Simulation summary

Zn on Ga's site next to Zn on Ga's site in InGaZnO4 (space group P2/m) (Ga and Zn ordered in rows, charge -1, spin 1/2, about Cs symmetry, nucleus: O with 1 Ga at 1.88 Å and 2 Zn at 1.94 to 1.97 Å, 2.81 Å from the atom with the most spin, mean of 2 alike) was studied in r²SCAN on HSE06 geometries (remark: in a test radical the isotropic part was over 25% off the all-electron value), where its ¹⁷O isotropic hyperfine coupling constant equals -3.32 MHz and its ¹⁷O dipolar hyperfine coupling T (A∥ = a_iso + 2T) equals -6.79 MHz.